When La6Ag3Au (P2_1/m) is calculated with r2SCAN meta-GGA, the ρ × λ (worst axis) is 43.4 ×10⁻¹⁶ Ω m². We ran r2SCAN+U on CaNiF4 (C2/c) and found that its magnetic moment per atom is 0.0 μ_B/atom. When PdAu8Sn2 (Immm) is calculated with r2SCAN meta-GGA, the mean imaginary part of the interband dielectric function from 800 to 2500 nm is 52. When In3Sn4 (I4/mmm) is calculated with r2SCAN meta-GGA, the N(EF) is 0.48 per eV per atom. We ran r2SCAN meta-GGA on Ca4AuGa3 (Pmm2) and found that its modulus of rigidity is 23.0 GPa, its E-modulus is 58.2 GPa, its Poisson's ratio ν is 0.27, its ρ is 4.55 g cm⁻³, its bulk modulus B is 40.1 GPa and its A^U is 1.2. When La2Ga2Al (P4/mbm) is calculated with r2SCAN meta-GGA, the real part of the dielectric function at 633 nm is -2.6 and the imaginary relative permittivity (2nk) at 633 nm is 28. When Sr2Cu4GeP3 (P-4m2) is calculated with r2SCAN meta-GGA, the theoretical band gap is 0.0 eV. We ran r2SCAN meta-GGA on Cr4GaC2As (P-6m2) and found that its normalized volume derivative of the magnetic moment, (V/M)(dM/dV) is 1.33 and its bulk modulus B is 146 GPa. When ZrCu6In6 (Immm) is calculated with r2SCAN meta-GGA, the mean imaginary part of the interband dielectric function from 800 to 2500 nm is 38. When NdScSb (I4/mmm) is calculated with r2SCAN+rVV10, the mean atomic volume is 27 Å³/atom. We ran r2SCAN+rVV10 on Ca2BN (C2/m) and found that its calcium 3d density of states at the Fermi energy per eV per calcium atom is 0.27, its boron 2p density of states at the Fermi energy per eV per boron atom is 0.19 and its nitrogen 2p density of states at the Fermi energy per eV per nitrogen atom is 0.098. When molybdenum pentafluoride (C2/c) is calculated with r2SCAN+U+rVV10, the Nv at room temperature is 1.1e+21 cm^-3, the E(VB) − E(VB−1) in the spin channel of the valence-band maximum is 0.00 eV and the energy separation between the spin-up and spin-down valence-band maxima is 2.53 eV.